## Ir1 La2 in P-3m1, no. 164, neutral H interstitial (H(i)), 27-atom supercell, La-rich conditions
SevenNet-0 (machine-learned potential) results
formation energy: -0.7 eV

## Ga6Al2PNAs6 in Amm2
MS0 results
remark: doubtful: it includes the strain energy of another functional's geometry
formation energy: -0.4 eV/atom

## Sb1 Ta2 Ti1 in P42/mmc, no. 131, Hf substitutional on Ti (Hf(Ti)), 1 out of 8
DFT (PBEsol) results
density of states within about 0.4 eV of the Fermi level: 0.986 states/eV per atom

## Fe6BSi2 in P-62m
r2SCAN meta-GGA results
calculated band gap: 0.0 eV